Formula & System & Theory & Remark & Result \\
\hline
In-Ga-Zn oxide (amorphous, 3:2:1 metal atomic ratio) & In atom (bonded to 5 O; 3.73 Å from the defect) at an O vacancy holding one H (charge +1; as H on metal; the missing O was bonded to 1 In and 2 Ga; nearest metals Ga at 1.7 Å, Ga at 2.1 Å, In at 2.5 Å, Ga at 3.0 Å and Zn at 3.6 Å) & LAK on r²SCAN geometries & such values missed their lab check, which had only other elements; a learned potential made the glass; the sign means little, as η is near 1 & ¹¹⁵In NMR quadrupolar coupling parameter C_Q -152 MHz \\
amorphous In-Ga-Zn oxide (In:Ga:Zn = 2:1:3) & In atom (bonded to 5 O and 1 H; to 5 O without the defect; 1.88 Å from the defect) at interstitial H (charge -1; as H on metal; nearest metals Zn at 1.9 Å, In at 1.9 Å, Zn at 2.1 Å, Zn at 2.2 Å and In at 3.4 Å) & HSE06 on r²SCAN geometries & such values missed their lab check, which had only other elements; a learned potential made the glass; usually not the lowest form at this charge; includes a lasting rearrangement of the glass & ¹¹⁵In NMR quadrupolar coupling parameter C_Q 247 MHz \\
In-Ga-Zn oxide (amorphous, 3:1:2 metal atomic ratio) & In atom (bonded to 6 O; 3.84 Å from the defect) at an O vacancy holding two H (charge 0; as two H on metals; the missing O was bonded to 4 In; nearest metals In at 2.1 Å, In at 2.2 Å, In at 2.5 Å, In at 2.5 Å and Ga at 3.6 Å) & HSE06 on r²SCAN geometries & such values missed their lab check, which had only other elements; a learned potential made the glass & ¹¹⁵In NMR quadrupolar coupling parameter C_Q 66 MHz \\
In-Ga-Zn oxide (amorphous, 2:1:2 metal atomic ratio) & In atom (bonded to 6 O at 2.06 to 2.56 Å), quenched structure 7, no defects & HSE06 on r²SCAN geometries & such values missed their lab check, which had only other elements; a learned potential made the glass & ¹¹⁵In NMR quadrupolar coupling parameter C_Q 243 MHz \\
amorphous In-Ga-O with In:Ga = 1:5 & In atom (bonded to 6 O; 3.72 Å from the defect) at an O vacancy (charge +2; the missing O was bonded to 3 Ga; nearest metals Ga at 1.6 Å, Ga at 2.0 Å, Ga at 2.1 Å, In at 2.9 Å and Ga at 3.6 Å) & LAK on r²SCAN geometries & such values missed their lab check, which had only other elements; a learned potential made the glass & ¹¹⁵In NMR quadrupolar coupling parameter C_Q -287 MHz \\
amorphous In-Ga-O with In:Ga = 3:1 & In atom (neighbours O at 2.07, 2.19, 2.21, 2.24 and 2.31 Å; H at 1.80 Å; nearest metal Ga at 3.07 Å; 1.8 Å from the defect) at interstitial H (charge -1; as H on metal; nearest metals In at 1.8 Å, In at 1.9 Å, In at 2.9 Å, In at 3.2 Å and In at 3.3 Å) & LAK on r²SCAN geometries & such values missed their lab check, which had only other elements; a learned potential made the glass; usually not the lowest form at this charge & ¹¹⁵In NMR quadrupolar coupling parameter C_Q 169 MHz; ηQ 0.44 \\
In-Ga-Zn oxide (amorphous, 5:1:6 metal atomic ratio) & In atom (bonded to 4 O and 1 H; to 5 O without the defect; 2.26 Å from the defect) at an O vacancy holding one H (charge +1; as H on metal; the missing O was bonded to 3 In and 1 Ga; nearest metals Ga at 1.7 Å, In at 2.4 Å, In at 2.4 Å, In at 2.8 Å and Zn at 3.5 Å) & r²SCAN & such values missed their lab check, which had only other elements; a learned potential made the glass & ¹¹⁵In NMR quadrupolar coupling parameter C_Q -212 MHz; ηQ 0.22 \\
amorphous In-Ga-O with In:Ga = 1:1 & In atom (neighbours O at 2.08, 2.08, 2.13, 2.19 and 2.23 Å; nearest metal Ga at 3.00 Å; 2.73 Å from the defect) at interstitial H (charge +1; as a hydroxyl; nearest metals Ga at 2.3 Å, Ga at 2.5 Å, In at 2.7 Å, In at 2.8 Å and Ga at 3.3 Å) & r²SCAN & such values missed their lab check, which had only other elements; a learned potential made the glass; includes a lasting rearrangement of the glass & ¹¹⁵In NMR quadrupolar coupling parameter C_Q -218 MHz; ηQ 0.75 \\
amorphous In-Zn oxide (In:Zn = 1:2) & In atom (bonded to 5 O; 2.93 Å from the defect) at an O vacancy (charge 0; the missing O was bonded to 1 In and 3 Zn; nearest metals Zn at 1.5 Å, Zn at 1.7 Å, Zn at 1.8 Å, In at 2.8 Å and In at 2.9 Å) & HSE06 on r²SCAN geometries & such values missed their lab check, which had only other elements; a learned potential made the glass & ¹¹⁵In NMR quadrupolar coupling parameter C_Q 151 MHz \\
amorphous In-Ga-Zn oxide (In:Ga:Zn = 3:1:1) & In atom (bonded to 6 O; 2.69 Å from the defect) at interstitial H (charge -1; as a hydroxyl; nearest metals Zn at 2.3 Å, In at 2.5 Å, Zn at 2.5 Å, In at 2.7 Å and In at 3.0 Å) & HSE06 on r²SCAN geometries & such values missed their lab check, which had only other elements; a learned potential made the glass; metals trap two of the electrons, and in HSE06 such forms are almost never as stable as charge +1 & ¹¹⁵In NMR quadrupolar coupling parameter C_Q -163 MHz \\
In-Ga-Zn oxide (amorphous, 2:1:1 metal atomic ratio) & In atom (with a share of the trapped electrons; neighbours O at 2.19, 2.23, 2.25 and 2.26 Å; nearest metal Ga at 2.61 Å; 1.61 Å from the defect) at an O vacancy (charge 0; the missing O was bonded to 1 In and 2 Ga; nearest metals In at 1.6 Å, Ga at 1.7 Å, Ga at 2.2 Å, Zn at 3.4 Å and Zn at 3.5 Å) & LAK on r²SCAN geometries & such values missed their lab check, which had only other elements; a learned potential made the glass & ¹¹⁵In NMR quadrupolar coupling parameter C_Q 246 MHz; ηQ 0.79 \\
amorphous In-Ga-O with In:Ga = 2:1 & In atom (bonded to 6 O at 2.07 to 2.31 Å), quenched structure 4, no defects & r²SCAN & such values missed their lab check, which had only other elements; a learned potential made the glass & ¹¹⁵In NMR quadrupolar coupling parameter C_Q 160 MHz; ηQ 0.82 \\
amorphous In-Zn-O with In:Zn = 2:1 & In atom (bonded to 6 O; 3.34 Å from the defect) at an O vacancy (charge +2; the missing O was bonded to 1 In and 3 Zn; nearest metals Zn at 1.9 Å, Zn at 2.3 Å, Zn at 2.4 Å, In at 2.5 Å and In at 3.3 Å) & r²SCAN & such values missed their lab check, which had only other elements; a learned potential made the glass & ¹¹⁵In NMR quadrupolar coupling parameter C_Q 132 MHz; ηQ 0.56 \\
In-Ga-Zn oxide (amorphous, 5:1:3 metal atomic ratio) & In atom (bonded to 5 O and 1 H; to 5 O without the defect; 1.94 Å from the defect) at interstitial H (charge -1; as H on metal; nearest metals Zn at 1.7 Å, In at 1.9 Å, In at 2.7 Å, In at 3.3 Å and Ga at 3.3 Å) & r²SCAN & such values missed their lab check, which had only other elements; a learned potential made the glass; usually not the lowest form at this charge & ¹¹⁵In NMR quadrupolar coupling parameter C_Q 215 MHz; ηQ 0.36 \\
amorphous In-Zn-O with In:Zn = 5:1 & In atom (bonded to 6 O at 2.04 to 2.41 Å), quenched structure 7, no defects & HSE06 on r²SCAN geometries & such values missed their lab check, which had only other elements; a learned potential made the glass & ¹¹⁵In NMR quadrupolar coupling parameter C_Q -306 MHz \\
In-Ga-Zn oxide (amorphous, 10:1:1 metal atomic ratio) & In atom (bonded to 5 O; to 6 O without the defect; 1.91 Å from the defect) at an O vacancy with one H 3.1 Å away (charge -1; as H on metal; the missing O was bonded to 4 In; the metals nearest to the vacant site are In at 1.7 Å, In at 1.9 Å, In at 2.2 Å, In at 3.1 Å and In at 3.7 Å) & HSE06 on r²SCAN geometries & such values missed their lab check, which had only other elements; a learned potential made the glass; it may ionize in a larger cell; metals trap two of the electrons, and in HSE06 such forms are almost never as stable as charge +1 & ¹¹⁵In NMR quadrupolar coupling parameter C_Q -259 MHz \\